When BiAm₃O₃ (space group C2/m) is calculated with DFT-r2SCAN, the ρλ product along the least favorable axis is 112 ×10⁻¹⁶ Ω m² and the spin polarization of the current is -57 %.